First-principles data

r²SCAN+rVV10 with HSE06 band edges run on rock-salt PbSe (space group Fm-3m), Si on Se's site, with the pure elements as reservoirs (remark: not checked against measurements) finished: ΔH_f (E_F = E_VBM + E_g/2) = 3.17 eV, lowest-formation-energy charge state at midgap = -2 e
r²SCAN+rVV10//rev-vdW-DF2 run on surface step Al(C₂H₅)Cl₂* → AlCl₂* + C₂H₅* on aluminum/copper-terminated η2-CuAl(001), cell axes b < c < a (remark: the same calculation in rev-vdW-DF2 missed its lab check) finished: activation energy from the adsorbed reactant = 0.67 eV, apparent activation barrier, referenced to the gas-phase reactant = -1.65 eV
rev-vdW-DF2 run on bond cleavage in N₂O* yielding NO* and N* on the (110) facet of Mo after preadsorption of 2.3 C5H4Et per nm², slab cell with a surface area of 1.75 nm² (remark: this method missed its lab check on clean surfaces' barriers; an adsorbed state may be short-lived; it may split as it lands) finished: activation energy from the adsorbed reactant = 0.55 eV
PBE0-D3(BJ)//ωB97X-D3(BJ) run on the product complex of the gas-phase protolysis Hf(CH3O)4 + CH3SH → Hf(CH3O)3(CH3S) + CH3OH, singlet (remark: not checked against measurements) finished: ΔH_298 with respect to the isolated reactants = -13.7 kJ mol⁻¹
DFT (r2SCAN) run on Ta on the Ti site at the (131) twin boundary in C54 TiSi₂, solute coverage of one atom per 0.73 nm², a < b < c setting (remark: not checked against measurements) finished: Rice-Wang strengthening energy per solute atom (positive = strengthening, negative = embrittling), solute left at its as-cleaved site = 0.64 eV, W_sep(segregated) − W_sep(clean), as-cleaved solute position = 0.14 J/m2, free-surface segregation energy ΔE_seg^FS in TiSi₂, relative to the solute on a substitutional bulk site, with the solute where cleavage leaves it (negative = segregation favored) = 0.71 eV
PBEsol ΔSCF on r²SCAN+rVV10 geometries run on clean Cu(100), Cl atom (in Cl5Si2; bonded to Si; Cl-Si 2.09 Å; one of 2 alike) of reacted Si2Cl6 (split into Cl5Si2 (on Cu) and Cl (on Cu)), coverage 0.99 × 10¹⁴ cm⁻² (remark: not checked against measurements; other products may be lower) finished: ΔBE(Cl 2p3/2) vs. Cl bonded to Si in Si₂Cl₆(g) (adsorbate-free surface work function Φ added) = -2.74 eV
r²SCAN on r²SCAN+rVV10 geometries run on amorphous HfO2 with 6.7 OH per nm², surface Hf atom (bonded to 6 O, and to I of the adsorbate; 3.2 Å below the adsorbate-free surface's top heavy atom) beside reacted SiI4 (split into I3Si (on O) and I (on Hf)), coverage 0.84 per nm² (remark: one small patch, and a learned potential made the glass; other products may be lower) finished: ground-state Bader charge of Hf = 2.60 e, Hf Bader charge (core-hole state, incl. hole charge) = 2.69 e
HSE06-D3(BJ)//r²SCAN+rVV10 with a ωB97M-V cluster correction run on α-cristobalite SiO2(101) with 4.9 NH2 per nm², etch step (*O)3Si(NH2) + HF(g) → (*O)3SiF + NH3(g) (HF replacing NH2, with a neighbouring group of the surface as the proton's relay), 1.63 nm² cell (remark: r2SCAN+rVV10 missed its lab check on barriers; the surface is metastable, as it has a lower form) finished: reaction barrier measured from the adsorbed initial state = 1.25 eV, ΔE_TS vs. isolated reactants = 0.66 eV, reverse barrier from the adsorbed products = 1.73 eV
TASK on r²SCAN geometries run on Zn-doped 3C-SiC (F-43m, 7.6×10²⁰ cm⁻³, 1.56% of Si sites substituted), periodic neutral impurities, r2SCAN lattice of the undoped host, spin-orbit coupling neglected (remark: not checked against measurements) finished: v_VB/v_VB,0 after unfolding, at the one-hole-per-dopant energy = 0.82, surviving spectral weight of the unfolded band (VB, at the energy for 1 hole/dopant) = 61 %, zinc share of the valence band at the level one hole per dopant would reach = 5.1 %, share of the band on the replaced atom before doping, valence band, at the level that one hole per dopant would reach = 0.4 %
r²SCAN+rVV10 run on clean Si₀.₂₅Ge₀.₇₅(001) (2 × 1), band of the antisymmetric deformation of CH3 bonded to Si (2 modes per cell) at the reacting site after the step SiH3CH3(g) → SiH2CH3* + H* (at the two atoms of one dimer (bare Si and bare Si)), 2.5 nm² per periodic cell (remark: the product may have lower forms) finished: harmonic vibrational frequency of the band's lowest mode = 1438 cm^-1, maximum harmonic wavenumber among the band's modes = 1443 cm^-1
r²SCAN+rVV10 on r²SCAN geometries run on titanium mononitride (TiN) (space group Fm3̄m), (100) cleavage through a layer of interstitial B, B coverage 2.79 nm⁻², i.e. 1 per 4 surface primitive cells, neutral supercell, 2.12 Å interplanar spacing at the cut, both fracture faces terminated by Ti and N (remark: not checked against measurements) finished: change in rigid work of separation per B atom relative to the pure crystal = -1.76 eV, σ_max of the rigid traction–separation curve (estimated at the r²SCAN peak position) = 30.5 GPa, relative change in peak traction compared with the pure crystal, estimated at the r2SCAN peak opening = -10.2 %
PBEsol on rescaled r²SCAN geometries run on platinum dialuminide (PtAl₂) (space group Fm3̄m), freestanding [100]-oriented nanowire, 0.82 nm in diameter,, wire stoichiometry Al₁₂Pt₆, 18 atoms in the 1D unit cell, temperature 300 K, axial current flow (remark: not checked against measurements) finished: ballistic quantum conductance at ΔE_F = -0.2 eV = 2.99 G₀, ballistic quantum conductance at ΔE_F = -0.1 eV = 3.73 G₀, ballistic quantum conductance at ΔE_F = +0.1 eV = 3.58 G₀, ballistic quantum conductance at ΔE_F = +0.2 eV = 2.01 G₀
PBEsol on HSE06 geometries run on 4H-carborundum, Ti_Si-Be_Si associate, 4H polytype, charge -1, spin 1/2, on the hexagonal site of Si and the quasi-cubic site of Si, about C1 symmetry, nucleus: Si with 4 C at 1.86 to 1.90 Å, 1.86 Å from the atom with the most spin, the 2nd highest in isotropic coupling's size of 3 such (remark: the isotropic part lacks core polarization) finished: A_iso(²⁹Si) = 17.1 MHz, ²⁹Si anisotropic HFCC A_aniso (A∥ = A_iso + 2A_aniso) = 0.21 MHz
r²SCAN on HSE06 geometries run on sapphire (aluminium oxide), Si_Al-C_O associate, charge +2, spin 1/2, about C1 symmetry, nucleus: Si with 5 O at 1.78 to 1.92 Å and 1 C at 1.87 Å, part of the defect, 1.87 Å from the atom with the most spin finished: spin density integrated over the atom's Voronoi cell = -0.004 electrons
r²SCAN+rVV10 run on Ge dangling bond bonded to two Si atoms and one Ge atom near the interface between SiO₂ and fully relaxed Si₀.₅Ge₀.₅(001), 0.5 Å into the Si0.5Ge0.5 from interface 2, total charge 0, reaction: Ge-H + HCl → Ge-Cl + H2 (remark: one path at one site in one model; the start differs between HSE06 and r2SCAN; not checked against measurements) finished: reactant-state energy measured from the neutral passivated site and a gas-phase HCl molecule at infinite separation = 0.67 eV
r²SCAN on HSE06 geometries run on gallium(III) nitride (GaN), S_N-Cd_Ga associate, charge +1, spin 1/2, about C1 symmetry, nucleus: Cd with 3 N at 2.10 to 2.21 Å and 1 S at 2.40 Å, part of the defect, 2.21 Å from the atom with the most spin finished: spin density integrated over the atom's Voronoi cell = 0.028 electrons